First-principles data

With PBEsol, we obtain for orthorhombic GdScO3 (+1% uniaxial strain along [100]) a longest distance from Sc to its first shell of neighbours of 2.108 Å and a mean transverse strain of -0.332 %.